## InGaZnO4 (space group P2/m), Hf on In's site next to Li on Zn's site, Ga and Zn ordered in rows, charge +1, spin 1/2, on the In site with 6 O at a mean 2.19 Å, about C1 symmetry, nucleus: Zn with 4 O at 1.93 to 1.98 Å, 2.52 Å from the atom with the most spin
PBEsol on HSE06 geometries results
remark: the isotropic part lacks core polarization
isotropic ⁶⁷Zn hyperfine coupling a: -11.1 MHz
axial ⁶⁷Zn hyperfine coupling b (A∥ = a + 2b): 3.41 MHz